Q: What does r2SCAN give for Ti6CrNi5 (Cmmm, No. 65)?
A: The density ρ is 6.550 g/cc, the mean nearest-neighbor separation is 2.562 Å, the cell parameter a is 4.256 Å, the unit cell dimension b is 12.69 Å, the unit-cell parameter c is 5.938 Å and the mean distance d_avg of the 8 nearest atoms from the Ni site is 2.593 Å.

Q: What does r2SCAN give for BaZnGa2Ge (C2)?
A: The density ρ is 6.205 g/cc, the mean nearest-neighbor separation is 2.789 Å, the cell parameter a is 6.458 Å, the unit cell dimension b is 19.40 Å, the unit-cell parameter c is 6.209 Å and the conventional unit-cell parameter β is 121.1 °.

Q: What does r2SCAN give for ruthenium monocarbide (RuC) (Immm, No. 71)?
A: The density ρ is 8.823 g/cc, the mean nearest-neighbor separation is 1.728 Å, the cell parameter a is 3.552 Å, the unit cell dimension b is 4.415 Å, the unit-cell parameter c is 5.429 Å and the mean first-shell distance ⟨R⟩ for the C site is 1.433 Å.

Task: estimate the r2SCAN result for Sr2CoGe (R3m, No. 160).
Answer: density ρ 4.123 g/cc, mean nearest-neighbor separation 2.786 Å, cell parameter a 4.150 Å, unit-cell parameter c 24.85 Å and mean distance d_avg of the 3 nearest atoms from the Co site 2.396 Å

Q: What does r2SCAN give for TiNi3 (P2_1/m, No. 11)?
A: The density ρ is 8.094 g/cc, the mean nearest-neighbor separation is 2.487 Å, the cell parameter a is 4.436 Å, the unit cell dimension b is 5.049 Å, the unit-cell parameter c is 8.349 Å and the conventional unit-cell parameter β is 100.6 °.

Q: What does r2SCAN give for Sr6IrO (P-31m, No. 162)?
A: The density ρ is 3.783 g/cc, the mean nearest-neighbor separation is 2.706 Å, the cell parameter a is 7.230 Å, the unit-cell parameter c is 7.116 Å and the mean distance d_avg of the 2 nearest atoms from the Sr site is 2.775 Å.

Q: What does r2SCAN give for rock-salt cadmium monoxide (uniaxially strained by -3% along [001])?
A: The density ρ is 8.250 g/cc, the mean nearest-neighbor separation is 2.282 Å, the minimum distance from Cd to its nearest neighbors is 2.282 Å, the longest Cd–neighbour distance in the first coordination sphere is 2.380 Å and the avg. transverse strain ε_T is 1.128 %.
Measurements on unstrained CdO (rock salt, Fm-3m) find a density of 8.2386 g/cm³ (300 K, X-ray density).

Q: What does PBEsol give for Gd2Pd6In (P-3m1, No. 164)?
A: The density ρ is 10.64 g/cc, the mean nearest-neighbor separation is 2.671 Å, the cell parameter a is 5.662 Å, the unit-cell parameter c is 6.003 Å and the mean distance d_avg of the 15 nearest atoms from the Gd site is 3.221 Å.